ScRhPtIn (I$\bar{4}$m2), (100)-oriented surface, film 12.8 angstroms in thickness by MACE-MPA-0 (machine-learned potential) => surface energy 1.29 J/m²
KLaFe$_2$O$_6$ (P4/mmm), Mn dopant on a Fe site, 1 out of 8 by DFT (r2SCAN) => lattice constant a 3.843 Å, lattice constant c 7.652 Å, mean distance from the doped site to its 6 nearest neighbours 1.922 Å, change in volume per atom -0.091 %
Heusler-type trimanganese silicide, Bi dopant on a Si site, doped with 12.5% bismuth by r2SCAN+rVV10 (remark: doubtful: the cells may be in different spin or electronic states, so their differences needn't come from the stated change) => density of states within about 0.4 eV of the Fermi level 0.663 states/eV per atom, spin polarisation near the Fermi level 27.51 %, net spin moment of the cell 57.63 μB, largest spin moment on one atom 3.177 μB
MgCd$_3$Se$_2$Te$_2$ (P3m1), neutral Mg vacancy (next to 3 Se and 1 Te), supercell size: 48 atoms, reference: pure elements by r2SCAN+D3(BJ)-ATM => formation energy 4.91 eV
La3Pd2CuAl3 (P-62m), (10-10) surface, 18.8 Å film by DFT (r2SCAN) => surface energy 1.15 J/m²
Hf$_6$C$_3$N$_2$O (P$\bar{1}$), neutral N vacancy, calculated in a cell of 36 atoms by BEEF-vdW => density of states within about 0.4 eV of the Fermi level 0.253 states/eV per atom
KSO4 (P-1), neutral O vacancy (site 1 of 4), 24-atom cell by hybrid DFT (HSE06) => theoretical widest gap near the Fermi level 5.887 eV, theoretical gap between filled and empty levels 5.887 eV
ordered Sr$_{0.5}$Ca$_{0.5}$Si$_2$ (I$\bar{4}$m2), Na dopant on a Ca site, 1 out of 5 by OFR2 (remark: doubtful: it includes the strain energy of another functional's geometry) => substitution energy 1.65 eV
Sr$_4$N$_2$BrI (R$\bar{3}$m), C dopant on a N site, 1 out of 8 by hybrid DFT (HSE06) (remark: doubtful) => theoretical widest gap near the Fermi level 1.417 eV
Zr$_4$ZnN$_3$ (P6$_3$/mmc), Mg dopant on a Zn site, 1 out of 6 by DFT-PBEsol => substitution energy 0.52 eV
NaFeP (P4/nmm), (101)-oriented surface, film 16.4 angstroms in thickness by PET-OMat-S (machine-learned potential) => surface energy 1.05 J/m²
Y$_4$Ga$_2$O (P2$_1$/m) by DFT-PBEsol => formation energy -1.24 eV per atom
ordered Cd$_{0.5}$Zn$_{0.5}$Te (P3m1) by DFT-PBEsol => bulk modulus 45 GPa
SnGe2SiTe5S3 (P1) by DFT (r2SCAN) (remark: doubtful) => hole mass (harmonic mean over directions) 0.867 m_e
KTlPb$_2$Br$_6$ (R3), Te dopant on a Br site (site 1 of 2), 1 out of 18 by hybrid DFT (HSE06) => lattice constant a 8.094 Å, lattice constant c 20.78 Å, mean distance from the doped site to its 4 nearest neighbours 3.287 Å, change in volume per atom 0.411 %
Ra$_2$TeH$_2$ (I4/mmm) by vdW-DF2 => bulk modulus 27 GPa
ordered TaSe$_{0.25}$S$_{2.75}$ (Pm) by r2SCAN+D3(BJ) => formation energy -1.01 eV per atom
MgZr3 (Pmmn) by hybrid DFT (HSE06) => density of states within about 0.2 eV of the Fermi level 0.665 states/eV per atom
D022 NbAl3 (I4/mmm), Na substituting for Al (site 2 of 2), 6.67% Na by hybrid DFT (HSE06) => density of states within about 0.4 eV of the Fermi level 0.299 states/eV per atom
1T-titanium(IV) sulfide, Ru dopant on a Ti site, 1 out of 9 by DFT-PBEsol (remark: doubtful: it includes the strain energy of another functional's geometry) => substitution energy 3.25 eV
NbW2S3Te3 (Cm) by rVV10 => formation energy -0.52 eV per atom
CrMn2C (Cmcm), (110) surface, 12.6 Å film by DFT (r2SCAN) (remark: doubtful) => density of states within about 0.2 eV of the Fermi level 0.665 states/eV per atom, spin polarisation near the Fermi level 11.57 %, largest spin moment on one atom 3.834 μB
Nb$_3$Au$_2$ (I4/mmm), Cu dopant on an Au site, 1 out of 10 by rev-vdW-DF2 (remark: doubtful: it includes the strain energy of another functional's geometry) => substitution energy 0.48 eV
HfTi$_5$V$_2$N$_4$ (Pm) by hybrid DFT (HSE06) => formation energy -1.27 eV per atom
Fe$_3$Pd$_3$PtNi$_2$ (Cm) by OFR2 (remark: doubtful: it includes the strain energy of another functional's geometry) => energy of mixing from Fe3Pt4Ni2 and Fe3Pd4Ni2 in the C2/m structure 0.011 meV/atom
Ti2NbRu6Al3 (P-3m1), Mn substituting for Nb, 1 in 4 by hybrid DFT (HSE06) => substitution energy 1.62 eV
GaIn$_5$P$_3$Sb$_3$ (Pmm2) by LAK => electron effective mass 0.05 electron masses
fergusonite lanthanum niobate, Mo dopant on a La site, 1 out of 4 by RS-DDH => theoretical gap between filled and empty levels 3.212 eV, net spin moment of the cell 3 μB, largest spin moment on one atom 2.526 μB
Mg$_2$Si$_2$P$_3$As (C2), Sb dopant on a P site (site 2 of 2), 1 out of 12 by DFT-PBEsol => substitution energy 1.05 eV
MgSc$_4$PtCu$_2$ (R$\bar{3}$m), (10$\bar{1}$0)-oriented surface, film 4.0 angstroms in thickness by hybrid DFT (HSE06) => density of states within about 0.2 eV of the Fermi level 0.873 states/eV per atom
BaZrP$_2$ (R$\bar{3}$m), (11$\bar{2}$0)-oriented surface, film 7.8 angstroms in thickness by r2SCAN+SOC (remark: doubtful: it includes the strain energy of another functional's geometry) => surface energy 0.79 J/m²
Ta$_5$Si$_3$ (pentatantalum trisilicide) (Fmmm), Sb dopant on a Ta site (4-fold site), 1 out of 20 by rev-vdW-DF2 => density of states within about 0.4 eV of the Fermi level 0.418 states/eV per atom